Calculated properties

At the r²SCAN with spin-orbit coupling, by independent particles and with the shift to G0W0's gap level, Cd2Zn2TeSe3 (C2) (gap: G0W0, wavelength: 589, thickness: 500) shows a spread of the onset of absorption between polarisations with spin-orbit coupling of 0.00 eV, a limiting solar efficiency of a film 500 nm thick with spin-orbit coupling of 22.3 % and an electronic permittivity by independent particles with spin-orbit coupling of 6.32. According to r²SCAN with spin-orbit coupling, by independent particles and with the shift to HSE06's gap, the potassium copper telluride KCuTe (P6_3/mmc) (gap: HSE06, wavelength: 589, thickness: 500) has a spread of the onset of absorption between polarisations with spin-orbit coupling of 1.78 eV, an absorption coefficient at 589 nm with spin-orbit coupling of 4.44 per μm, a limiting solar efficiency of a film 500 nm thick with spin-orbit coupling of 27.3 % and an electronic permittivity by independent particles with spin-orbit coupling of 6.15.